DFT-r2SCAN predicts that hexagonal NiMoN$_2$ (space group P6$_3$/mmc, hexagonal) has a formation energy of -0.32 eV/atom.
DFT-PBE predicts that tetragonal Dy$_2$NiB$_6$ (space group P4/mbm, tetragonal) (remark: 4f levels left out) has a calculated band gap of 0.00 eV.
a learned potential, on a structure that the potential relaxed and DFT didn't predicts that monoclinic Cs$_3$W$_2$O$_3$F$_9$ (space group Pm, monoclinic) has a volume by a learned potential, on a structure that it relaxed and DFT didn't of 19.69 Å³ per atom, a formation energy by a learned potential, on a structure that it relaxed and DFT didn't of -2.811 eV per atom and an energy above rivals by a learned potential, on a structure that it relaxed and DFT didn't of -21 meV per atom.
BEEF-vdW gives cubic PmMg$_{15}$Sn$_8$ (space group F$\bar{4}$3m, cubic) (compare: mixture) a formation energy in BEEF-vdW of -0.161 eV per atom, a spread of the formation energy over BEEF-vdW's ensemble of 0.142 eV per atom, a spread of the energy above the mixture of its competing phases of 10 meV per atom and a share of the ensemble in which it lies below the mixture of its competing phases of 0.0 %.
DFT-PBE predicts that tetragonal KSrH$_3$ (space group P4/nmm, tetragonal) has a magnetic moment of 0.00 μB/atom.
DFT-r2SCAN predicts that collapsed tetragonal CaFe$_2$As$_2$ (no spin) has a volume of 16.2 Å³/atom.
DFT-r2SCAN gives triclinic Li$_8$Sb$_2$O$_8$(O$_2$) (space group P$\bar{1}$, triclinic) a density of 3.96 g/cm³ and a cohesive energy of 4.19 eV/atom.
DFT-r2SCAN predicts that rhombohedral Zr$_2$BSe (space group R$\bar{3}$m, rhombohedral) (no spin) has a shear modulus of 94 GPa and a Young's modulus of 229 GPa.
r²SCAN+rVV10 gives rhombohedral PbMn$_2$O$_3$(CO$_3$) (space group R$\bar{3}$, rhombohedral) a volume of 13.5 Å³/atom.
DFT-PBE gives LiYPdPb (space group F-43m) a formation energy of -0.65 eV/atom.
r²SCAN+U gives monoclinic LiFe$_2$F$_6$ (space group P2, monoclinic) a formation energy of -2.71 eV/atom.
DFT-PBE predicts that cubic Ag$_3$O$_4$ (space group Fm$\bar{3}$m, cubic) has a magnetic moment of 0.00 μB/atom.
r²SCAN+rVV10 predicts that orthorhombic KPd$_3$Se$_3$ (space group Imma, orthorhombic) has a formation energy of -0.54 eV/atom.
r²SCAN+rVV10 gives rhombohedral Hf$_4$C$_3$Br$_2$ (space group R$\bar{3}$m, rhombohedral) a density of 10.38 g/cm³, an energy above competing phases of 12 meV/atom, a cohesive energy of 7.13 eV/atom and a states at Fermi level of 0.15 per eV per atom.
DFT-r2SCAN gives Rb2KNa3As2 (space group Pn-3m) a calculated band gap of 0.97 eV.
DFT-r2SCAN predicts that LiCu3Ru2O6 (space group C2/m) has a magnetic moment of 0.00 μB/atom.
DFT-HSE06 gives CaBiS2I (space group C2/m) a calculated band gap of 2.47 eV.
r²SCAN+rVV10 predicts that Cu3TeS3Br (space group R3m) has a formation energy of -0.23 eV/atom.
DFT-r2SCAN predicts that orthorhombic BaFe$_2$OSe$_2$ (space group Pmmn, orthorhombic) has a volume of 22.7 Å³/atom.
DFT-r2SCAN gives Na2BaSiO4 (space group I-42m) a density of 4.07 g/cm³, an energy above competing phases of 32 meV/atom and a cohesive energy of 5.20 eV/atom.
r²SCAN+rVV10 gives tetragonal LiAuCl$_2$ (space group P4$_2$/mcm, tetragonal) a density of 4.56 g/cm³, an energy above competing phases of 133 meV/atom and a cohesive energy of 3.11 eV/atom.
DFT-r2SCAN predicts that a (103)-oriented tetragonal HfCo$_2$Si$_2$ surface (space group I4/mmm, tetragonal) (no spin) has a work function of 4.55 eV.
DFT-PBE predicts that cubic Ti$_2$ReFe (space group Fm$\bar{3}$m, cubic) has a volume of 14.2 Å³/atom.
DFT-PBE gives orthorhombic CoNi$_2$Be$_4$B$_3$ (space group Cmc2$_1$, orthorhombic) a bulk modulus of 200 GPa.